We ran r2SCAN on AlAg$_{6}$ (001) (space group C2/m, No. 12) (12.6 Å slab) and found that its N(E) within ~0.2 eV of E$_{F}$ is 0.263 states/eV per atom.

When V$_{2}$CuF$_{12}$ (space group P$\bar{1}$, No. 2) is calculated with PET-OMat-S+D3(BJ) (machine-learned potential), the bulk modulus B$_{0}$ is 19 GPa.

When Pb$_{8}$PdAg (space group C222, No. 21) is calculated with PET-OMAD-S (machine-learned potential), the maximum phonon frequency at Γ (simulation cell) is 128.5 1/cm.

We ran rVV10 on the neutral sulfur vacancy (site 5 of 7) in Mo$_{3}$TiS$_{7}$Te (space group P3m1, No. 156) (36-atom simulation cell) and found that its N(E) within ~0.4 eV of E$_{F}$ is 0.321 states/eV per atom, its spin polarization ratio near the Fermi energy is 15.14 %, its net μ$_{spin}$ per cell is 1.801 Bohr magnetons and its maximum spin magnetic moment on a single atom is 0.402 Bohr magnetons.